Formula & Case & Theory & Remark & Result \\
\hline
amorphous Si3N4 with 4.3 NH2 and 4.3 NH per nm² & reaction N-H* + InMe3 → N-InMe2* + CH4 (first ligand exchange), periodic cell with a 1.16 nm² cross section & transition-state theory on rev-vdW-DF2//r²SCAN+rVV10 & r2SCAN+rVV10 missed its lab check on barriers; its edge-sharing tetrahedra may be unusually reactive; one patch of a glass that a learned potential made & log10 of the rate constant of crossing the barrier in s⁻¹ (from the adsorbed state, 400 °C) 6.0 \\
otherwise unpassivated GaSb(110) surface & reaction AsH2C(CH3)3(g) + Cl* → AsHC(CH3)3* + HCl(g) (exchange with a surface group; the molecule's H atom bonds to the surface group's Cl atom, and the rest of the molecule stays on the surface) at a surface Ga atom, co-adsorbed H on an adjacent Sb, slab supercell with 1.58 nm² surface area per side & transition-state theory on ωB97M-V//r²SCAN+rVV10 & not checked against measurements; the products lie above the transition state & log10 of the rate constant of crossing the barrier in s⁻¹ (from the adsorbed state, 400 °C) 4.4; log10 of the rate constant of crossing the barrier in s⁻¹ (from the adsorbed state, 550 °C) 6.1; log10 of the rate constant of crossing the barrier in s⁻¹ (from the adsorbed state, 700 °C) 7.3 \\
otherwise unpassivated InAs(110) surface & reaction CH3* → CH2* + H* (decomposition of an adsorbed fragment; the group's H moves to a surface As atom that is bonded to its site, and its C atom bonds to a surface In atom that is two bonds from its site) at two bonded surface atoms (In-CH3 and As-H), 1.57 nm² slab cell & transition-state theory on r²SCAN+rVV10 & this method missed its lab check on barriers & log10 of the rate constant of crossing the barrier in s⁻¹ (400 °C) -10.7; log10 of the rate constant of crossing the barrier in s⁻¹ (550 °C) -6.4; log10 of the rate constant of crossing the barrier in s⁻¹ (700 °C) -3.4 \\
Si(100)-(2×1):H (one H per dimer atom) & reaction Si-H* + P(NMe2)3 → Si-P(NMe2)2* + HNMe2 (ligand exchange on a hydrogen-ended surface), periodic cell with a 1.18 nm² cross section & transition-state theory on rev-vdW-DF2//r²SCAN+rVV10 & not checked against measurements & log10 of the rate constant of crossing the barrier in s⁻¹ (from the adsorbed state, 100 °C) -1.4; log10 of the rate constant of crossing the barrier in s⁻¹ (from the adsorbed state, 200 °C) 1.7; log10 of the rate constant of crossing the barrier in s⁻¹ (from the adsorbed state, 300 °C) 3.7; log10 of the rate constant of crossing the barrier in s⁻¹ (from the adsorbed state, 400 °C) 5.1 \\
bare (10$\bar{1}$0) surface of wurtzite ZnO & etch step *OH + *OH → *O + H2O(g) (H2O forming from OH and a neighbouring OH; once the site has reacted with 2 HF), periodic slab with a lateral area of 1.34 nm² & transition-state theory on rev-vdW-DF2//r²SCAN+rVV10 & not checked against measurements; the initial surface may have a lower form; the products lie above the transition state & log10 of the rate constant of crossing the barrier in s⁻¹ (25 °C) -12.6; log10 of the rate constant of crossing the barrier in s⁻¹ (250 °C) -1.5; log10 of the rate constant of crossing the barrier in s⁻¹ (600 °C) 4.5 \\
bare Al(111) surface & reaction F* + H* → HF (ligand's removal by adsorbed hydrogen; following HF → F* + H*), 1.10 nm² slab cell & transition-state theory on RPBE//r²SCAN+rVV10 & not checked against measurements & log10 of the rate constant of crossing the barrier in s⁻¹ (100 °C) -3.2; log10 of the rate constant of crossing the barrier in s⁻¹ (200 °C) 0.2; log10 of the rate constant of crossing the barrier in s⁻¹ (300 °C) 2.5; log10 of the rate constant of crossing the barrier in s⁻¹ (400 °C) 4.0 \\
bare In0.5Ga0.5As(110) & etch step HF(g) → F (on 1 Ga) + H (on 1 As) (HF splitting its H-F bond, starting over Ga and As), 1.46 nm² cell & transition-state theory on r²SCAN+rVV10 & not checked against measurements; the alloy is an ordered stand-in & log10 of the rate constant of crossing the barrier in s⁻¹ (from the adsorbed state, 25 °C) 9.4; log10 of the rate constant of crossing the barrier in s⁻¹ (from the adsorbed state, 250 °C) 10.6; log10 of the rate constant of crossing the barrier in s⁻¹ (from the adsorbed state, 600 °C) 11.3 \\
α-cristobalite SiO$_{2}$(101) at a hydroxyl coverage of 4.9 nm⁻² (one OH per silanol Si) & reaction O-H* + Ti(OtBu)4 → O-Ti(OtBu)3* + tBuOH (first ligand exchange), periodic cell with a 1.63 nm² cross section & transition-state theory on HSE06-D3(BJ)//r²SCAN+rVV10 & r2SCAN+rVV10 missed its lab check on barriers & log10 of the rate constant of crossing the barrier in s⁻¹ (from the adsorbed state, 100 °C) 6.4; log10 of the rate constant of crossing the barrier in s⁻¹ (from the adsorbed state, 200 °C) 7.8; log10 of the rate constant of crossing the barrier in s⁻¹ (from the adsorbed state, 300 °C) 8.7; log10 of the rate constant of crossing the barrier in s⁻¹ (from the adsorbed state, 400 °C) 9.3 \\
hydroxylated monoclinic HfO2(-111), with 2.3 terminal OH and 2.3 bridging OH per nm² & reaction O-H* + NbF5 → O-NbF4* + HF (first ligand exchange), 1.31 nm² cell & transition-state theory on RPBE//r²SCAN+rVV10 & r2SCAN+rVV10 missed its lab check on barriers; other bonds change too & log10 of the rate constant of crossing the barrier in s⁻¹ (from the adsorbed state, 100 °C) 2.8; log10 of the rate constant of crossing the barrier in s⁻¹ (from the adsorbed state, 200 °C) 4.9; log10 of the rate constant of crossing the barrier in s⁻¹ (from the adsorbed state, 300 °C) 6.3; log10 of the rate constant of crossing the barrier in s⁻¹ (from the adsorbed state, 400 °C) 7.2 \\
otherwise clean Ge(111)-(2×2) with adatoms & reaction CH3* + H* → CH4(g) (recombinative desorption) at an adatom and the nearest rest atom (Ge-CH3 and Ge-H), 1.66 nm² slab cell & transition-state theory on RPBE//r²SCAN+rVV10 & r2SCAN+rVV10 missed its lab check on barriers & log10 of the rate constant of crossing the barrier in s⁻¹ (300 °C) -5.7; log10 of the rate constant of crossing the barrier in s⁻¹ (400 °C) -2.9; log10 of the rate constant of crossing the barrier in s⁻¹ (500 °C) -0.8 \\
otherwise unpassivated InP(110) surface & reaction C2H5* + H* → C2H6(g) (recombinative desorption) at two bonded surface atoms (In-C2H5 and P-H), 1.47 nm² slab cell & transition-state theory on r²SCAN+rVV10 & this method missed its lab check on barriers; a higher saddle may lie on the way & log10 of the rate constant of crossing the barrier in s⁻¹ (400 °C) 0.9; log10 of the rate constant of crossing the barrier in s⁻¹ (550 °C) 3.1; log10 of the rate constant of crossing the barrier in s⁻¹ (700 °C) 4.6 \\
amorphous InGaZnO4 with 6.9 OH per nm² & reaction O-Hf(C5H5)(NMe2)2* + H2O → O-Hf(C5H5)(NMe2)(OH)* + HNMe2 (co-reactant's ligand exchange; following O-H* + HfCp(NMe2)3 → O-Hf(C5H5)(NMe2)2* + HNMe2; the grafted Hf is bonded to two O of the surface), 1.16 nm² cell & transition-state theory on rev-vdW-DF2//r²SCAN+rVV10 & r2SCAN+rVV10 missed its lab check on barriers; a higher saddle may lie on the way; a lower path may exist; one patch of a glass that a learned potential made; the products lie above the transition state; the saddle may be that of another motion & log10 of the rate constant of crossing the barrier in s⁻¹ (from the adsorbed state, 300 °C) 8.1; log10 of the rate constant of crossing the barrier in s⁻¹ (from the adsorbed state, 400 °C) 9.0 \\
bare Au(111) & reaction W(CO)6 → W(CO)5* + CO* (dissociative adsorption), 1.16 nm² cell & transition-state theory on rev-vdW-DF2//r²SCAN+rVV10 & r2SCAN+rVV10 missed its lab check on barriers; a barrierless path may exist & log10 of the rate constant of crossing the barrier in s⁻¹ (from the adsorbed state, 300 °C) 4.9; log10 of the rate constant of crossing the barrier in s⁻¹ (from the adsorbed state, 400 °C) 5.9 \\
diamond(001) (2×1), H-covered apart from the site & reaction F* + H* → HF(g) (recombinative desorption) at the two atoms of one dimer (C-F and C-H), 1.01 nm² slab cell & transition-state theory on r²SCAN+rVV10 & this method missed its lab check on barriers & log10 of the rate constant of crossing the barrier in s⁻¹ (700 °C) -2.0; log10 of the rate constant of crossing the barrier in s⁻¹ (900 °C) 0.9; log10 of the rate constant of crossing the barrier in s⁻¹ (1100 °C) 3.0 \\
hydroxylated bixbyite In2O3(111), with 3.4 bridging OH per nm² & reaction OH* + tBuOH → OtBu* + H2O (surface group's replacement), 1.78 nm² cell & transition-state theory on HSE06-D3(BJ)//r²SCAN+rVV10 & not checked against measurements; the barrier may be largely the molecule's release from another site; the product isn't quite the equation's; the products lie above the transition state & log10 of the rate constant of crossing the barrier in s⁻¹ (from the adsorbed state, 100 °C) 10.0; log10 of the rate constant of crossing the barrier in s⁻¹ (from the adsorbed state, 200 °C) 10.5; log10 of the rate constant of crossing the barrier in s⁻¹ (from the adsorbed state, 300 °C) 10.9; log10 of the rate constant of crossing the barrier in s⁻¹ (from the adsorbed state, 400 °C) 11.2 \\
hydroxylated (0001) surface of α-Al$_{2}$O$_{3}$ with a bridging OH density of 15.3 nm⁻² & reaction O-AlMe(OiPr)* + O3 → O-AlMe(OCMe2-OOOH)* (oxidant's insertion; following O-H* + AlMe2(OiPr) → O-AlMe(OiPr)* + CH4; the grafted Al is bonded to one O and one OH of the surface), 1.37 nm² slab cell & transition-state theory on rev-vdW-DF2//r²SCAN+rVV10 & not checked against measurements; a barrierless path may exist; a higher saddle may lie on the way; a lower path may exist; a spin crossing wasn't calculated; an electron probably moves on adsorption; its electronic state is in doubt; one determinant describes ozone poorly; the surface has already gained unpaired spins & log10 of the rate constant of crossing the barrier in s⁻¹ (from the adsorbed state, 100 °C) 8.0; log10 of the rate constant of crossing the barrier in s⁻¹ (from the adsorbed state, 200 °C) 9.0; log10 of the rate constant of crossing the barrier in s⁻¹ (from the adsorbed state, 300 °C) 9.7; log10 of the rate constant of crossing the barrier in s⁻¹ (from the adsorbed state, 400 °C) 10.2 \\